DFT results

r²SCAN+SOC predicts that tetragonal SrRuSi3 (space group No. 107) has a density of electronic states g(E) within roughly 0.4 eV on either side of the Fermi level of 0.468 states/eV per atom.
MACE-MPA-0 (machine-learned potential) gives tetragonal Cd2HgZnS4 (space group No. 121) an E_form of -0.56 eV per atom.